DFT results

crystal	case	theory	remark	lower bound on log10(r<sub>uptake</sub> on W(110) / r<sub>uptake</sub> on Si<sub>3</sub>N<sub>4</sub>) at 350 °C	orders of magnitude by which uptake on W(110) is faster than on Si<sub>3</sub>N<sub>4</sub> at 350 °C, upper limit
adsorbate-free W(110) against non-crystalline Si<sub>3</sub>N<sub>4</sub> with 4.3 NH<sub>2</sub> and 4.3 NH per square nanometre	initial uptake of bis(tert-butylimido)bis(dimethylamido)molybdenum after the inhibitor (dimethylamino)trimethylsilane (100 Pa; a full layer wherever it stays), partial pressure of the precursor: 10 Pa	transition-state theory on r²SCAN+rVV10 (no better than guessing on published processes)	this method missed its lab check on sticking probabilities; first steps on ideal surfaces, not a film's selectivity; one patch of a glass that a learned potential made; the limits are for a further step that takes 1 s or no time; the slab has a lower form; this approach missed its lab check on selectivity; uptake on W(110) may be too low	-17.9	-16.3